DFT results

r2SCAN + SOC run on C₂H₅KN₃O₄PS (P1̄, #2), positive charge carriers (holes) (remark: The holes are so heavy that they may hop rather than move in bands, which the calculation assumes) finished: Seebeck coefficient at 300 K (doping 1e+18 per cm³) = 759 μV/K, Seebeck coefficient at 300 K (doping 1e+19 per cm³) = 561 μV/K, Seebeck coefficient at 300 K (doping 1e+20 per cm³) = 362 μV/K, Seebeck coefficient at 300 K (doping 1e+21 per cm³) = 160 μV/K
r2SCAN+rVV10 and r2SCAN run on CrCu₂Se₄ (I4̄2m, #121) (remark: signs depend on the cell's orientation) finished: piezoelectric strain coefficient (d14) = -8.0 pC/N, piezoelectric strain coefficient (d36) = 3.0 pC/N
HSE06 + SOC run on InBa₂SbO₆ (Fm3̄m, #225), negative charge carriers (e⁻) finished: Seebeck coefficient at 900 K (doping 1e+18 per cm³) = -443 μV/K, Seebeck coefficient at 900 K (doping 1e+19 per cm³) = -250 μV/K, Seebeck coefficient at 900 K (doping 1e+20 per cm³) = -92 μV/K
HSE06 + SOC run on BaTe3 (P-421m) finished: undoped carriers of each sign (900 K) = 6.1e+16 per cm³
HSE06 run on AuMgF₅ (P1̄, #2) finished: electronic permittivity = 2.34, refractive index = 1.53, birefringence = 0.192, reflectance below the gap = 0.044, electronic polarisability = 7.03 Å³ per formula unit
r2SCAN+U+rVV10 run on Co₂NiO₆ (Cmce, #64) (remark: has imaginary modes; without LO-TO splitting) finished: highest zone-center phonon frequency = 650 cm-1
r2SCAN + SOC run on ordered Ge₀.₄₃₇₅Si₀.₅₆₂₅ (Pm, #6), negative charge carriers (e⁻) (remark: The undoped crystal's own electrons and holes change the coefficient by 10 μV/K or more up to 10¹⁸ per cm³ at 600 K and up to 10¹⁹ at 900 K, and the second set's often at heavier doping and lower temperature too. Those values hang on the gap, and on giving electrons and holes the same relaxation time. r2SCAN usually makes a gap too narrow. HSE06 gives these bands a gap of 0.95 eV) finished: Seebeck coefficient at 600 K (doping 1e+18 per cm³) = -558 μV/K, Seebeck coefficient at 600 K (doping 1e+19 per cm³) = -377 μV/K, Seebeck coefficient at 600 K (doping 1e+20 per cm³) = -195 μV/K, Seebeck coefficient at 600 K (doping 1e+21 per cm³) = -75 μV/K
HSE06 run on indium monoxide (I4/mmm, #139), In 3d5/2 core-level photoemission finished: binding energy from the valence band top = 440.76 eV